dried amorphous SiO2, with strained, exposed Si and 1.4 free OH per nm², HfCl4 adsorbed on a full inhibitor layer of aniline (bound by aniline → C6H6N* + H*; 1.4 per nm²), 1.45 nm² cell by transition-state theory on optB88-vdW//r2SCAN+rVV10 (remark: not checked against measurements; one patch of a glass that a learned potential made; the slab has a lower form; with estimated vibrations) → Arrhenius activation energy of molecular desorption at 250 °C 1.19 eV, decadic logarithm of the molecular desorption rate constant in s⁻¹ at 150 °C 3.9, decadic logarithm of the molecular desorption rate constant in s⁻¹ at 250 °C 6.6, decadic logarithm of the molecular desorption rate constant in s⁻¹ at 350 °C 8.4